Computed values

[scalar-relativistic r²SCAN] an isolated pair of neutral K and I atoms, lowest electronic state found, spin-unrestricted: expectation value of S² (0.25 Å apart) = 2.01, expectation value of S² (0.3 Å apart) = 2.47, expectation value of S² (0.35 Å apart) = 0.00, expectation value of S² (0.4 Å apart) = 0.00, expectation value of S² (0.45 Å apart) = 0.00, expectation value of S² (0.5 Å apart) = 2.01
[scalar-relativistic r²SCAN] single gas-phase pair of neutral Ne and In atoms, lowest unrestricted SCF solution located: expectation value of S² (0.2 Å apart) = 0.76, expectation value of S² (0.25 Å apart) = 0.76, expectation value of S² (0.3 Å apart) = 0.76, expectation value of S² (0.35 Å apart) = 0.76, expectation value of S² (0.4 Å apart) = 3.76, expectation value of S² (0.45 Å apart) = 3.76
[scalar-relativistic r²SCAN] an isolated pair of neutral N and Ga atoms, lowest electronic state found, spin-unrestricted: expectation value of S² (0.125 Å apart) = 0.00, expectation value of S² (0.15 Å apart) = 0.00, expectation value of S² (0.2 Å apart) = 0.00, expectation value of S² (0.25 Å apart) = 0.00, expectation value of S² (0.3 Å apart) = 0.00, expectation value of S² (0.35 Å apart) = 0.00
[scalar-relativistic r²SCAN] single gas-phase pair of neutral O and Lu atoms, lowest unrestricted SCF solution located: expectation value of S² (0.5 Å apart) = 3.75, expectation value of S² (0.6 Å apart) = 3.75, expectation value of S² (0.7 Å apart) = 0.77, expectation value of S² (0.8 Å apart) = 0.76, expectation value of S² (0.9 Å apart) = 0.75, expectation value of S² (1 Å apart) = 0.75
[scalar-relativistic r²SCAN] single gas-phase pair of neutral Cr and Nb atoms, lowest unrestricted SCF solution located: expectation value of S² (2 Å apart) = 2.73
[scalar-relativistic r²SCAN] single gas-phase pair of neutral N and Rh atoms, lowest unrestricted SCF solution located: expectation value of S² (0.45 Å apart) = 2.04, expectation value of S² (0.5 Å apart) = 2.01, expectation value of S² (0.6 Å apart) = 2.01, expectation value of S² (0.7 Å apart) = 0.00, expectation value of S² (0.8 Å apart) = 0.00, expectation value of S² (0.9 Å apart) = 0.00
[scalar-relativistic r²SCAN] single gas-phase pair of neutral Si and Ca atoms, lowest unrestricted SCF solution located: expectation value of S² (0.15 Å apart) = 2.00, expectation value of S² (0.2 Å apart) = 2.00, expectation value of S² (0.25 Å apart) = 2.00, expectation value of S² (0.3 Å apart) = 2.00, expectation value of S² (0.35 Å apart) = 0.00, expectation value of S² (0.4 Å apart) = 0.00
[scalar-relativistic r²SCAN] an isolated pair of neutral Cu and Cs atoms, lowest electronic state found, spin-unrestricted: expectation value of S² (0.3 Å apart) = 0.00, expectation value of S² (0.35 Å apart) = 0.00, expectation value of S² (0.45 Å apart) = 6.01, expectation value of S² (0.5 Å apart) = 6.00, expectation value of S² (0.6 Å apart) = 1.01, expectation value of S² (0.7 Å apart) = 2.00